Calculations on MgBe2P2 in P-3m1 with HSE06+SOC yield a S (undoped, 600 K) of -406 μV K⁻¹ and a S (undoped, 900 K) of -256 μV K⁻¹.

With r2SCAN+SOC, we obtain for TaSe3 in P21/m (remark: The undoped crystal's own electrons and holes change the coefficient by 10 μV/K or more up to 10²⁰ per cm³ at 300 K, up to 10²¹ at 600 K and up to 10²¹ at 900 K, and the second set's often at heavier doping and lower temperature too. Those values hang on the overlap, and on giving electrons and holes the same relaxation time. r2SCAN can close a real gap. HSE06 gives these bands no gap) an intrinsic thermopower along the third most conductive direction at 300 K of 58 μV K⁻¹, an intrinsic thermopower along the third most conductive direction at 600 K of 26 μV K⁻¹ and an intrinsic thermopower along the third most conductive direction at 900 K of 12 μV K⁻¹.

Calculations on Ag1 Bi2 In1 S5 in Cmc21, no. 36 with r2SCAN+SOC (remark: The undoped crystal's own electrons and holes change the coefficient by 10 μV/K or more up to 10¹⁸ per cm³ at 900 K, and the second set's often at heavier doping and lower temperature too. Those values hang on the gap, and on giving electrons and holes the same relaxation time. r2SCAN usually makes a gap too narrow. HSE06 gives these bands a gap of 1.51 eV) yield a Seebeck coefficient S_a of the undoped material at 600 K of -142 μV K⁻¹, a Seebeck coefficient S_a of the undoped material at 900 K of -50 μV K⁻¹, an intrinsic S_bb(600 K) of -284 μV K⁻¹, an intrinsic S_bb(900 K) of -287 μV K⁻¹, an intrinsic S_cc(600 K) of -601 μV K⁻¹ and an intrinsic S_cc(900 K) of -415 μV K⁻¹.

With r2SCAN+SOC, we obtain for B1 S4 Sb1 Sn1 in P21, no. 4 a S (undoped, 900 K) of -411 μV K⁻¹.